DFT results

| Formula | Symmetry | Theory | Result |
|---|---|---|---|
| Sr3In9Ga2 | Immm | r²SCAN | average Bader volume per Sr atom 21.0 Å³; average Bader volume per In atom 29.8 Å³; average Bader volume per Ga atom 24.4 Å³ |
| ScZrFeNi | F-43m | r²SCAN | average Bader volume per Sc atom 10.6 Å³; average Bader volume per Zr atom 14.8 Å³; average Bader volume per Fe atom 19.3 Å³; average Bader volume per Ni atom 19.3 Å³ |
| Sr<sub>2</sub>YPd<sub>3</sub>Sb<sub>4</sub> | P-4m2 | r²SCAN+rVV10 | average Bader volume per Sr atom 20.1 Å³; average Bader volume per Y atom 16.7 Å³; average Bader volume per Pd atom 24.2 Å³; average Bader volume per Sb atom 30.4 Å³ |
| BaSr<sub>2</sub>Bi<sub>2</sub> | P-3m1 | r²SCAN+rVV10 | average Bader volume per Ba atom 32.5 Å³; average Bader volume per Sr atom 24.6 Å³; average Bader volume per Bi atom 68.6 Å³ |
| SrTaS<sub>3</sub> | Pnma | r²SCAN | average Bader volume per Sr atom 17.8 Å³; average Bader volume per Ta atom 12.7 Å³; average Bader volume per S atom 25.2 Å³ |
| WO3 | Pnma | r²SCAN | average Bader volume per W atom 8.6 Å³; average Bader volume per O atom 14.3 Å³ |
| Na<sub>3</sub>PdSc<sub>3</sub>O<sub>8</sub> | R-3m | r²SCAN | average Bader volume per Na atom 8.1 Å³; average Bader volume per Pd atom 11.3 Å³; average Bader volume per Sc atom 8.4 Å³; average Bader volume per O atom 15.2 Å³ |
| Y2CO | C2/c | r²SCAN | average Bader volume per Y atom 13.6 Å³; average Bader volume per C atom 19.0 Å³; average Bader volume per O atom 14.9 Å³ |
| Sc<sub>3</sub>CuAu<sub>2</sub>In<sub>3</sub> | P-62m | r²SCAN | average Bader volume per Sc atom 11.8 Å³; average Bader volume per Cu atom 17.2 Å³; average Bader volume per Au atom 28.3 Å³; average Bader volume per In atom 22.4 Å³ |
| V<sub>12</sub>MoRu<sub>3</sub> | P4/mmm | r²SCAN | average Bader volume per V atom 11.4 Å³; average Bader volume per Mo atom 18.1 Å³; average Bader volume per Ru atom 19.3 Å³ |
| Ba<sub>2</sub>Ca<sub>2</sub>SbAsO | I4mm | r²SCAN+rVV10 | average Bader volume per Ba atom 29.6 Å³; average Bader volume per Ca atom 13.7 Å³; average Bader volume per Sb atom 50.4 Å³; average Bader volume per As atom 44.5 Å³; average Bader volume per O atom 16.7 Å³ |
| Sc<sub>3</sub>Pt<sub>3</sub>Zn<sub>2</sub> | P6<sub>3</sub>/mcm | r²SCAN | average Bader volume per Sc atom 11.5 Å³; average Bader volume per Pt atom 27.5 Å³; average Bader volume per Zn atom 13.0 Å³ |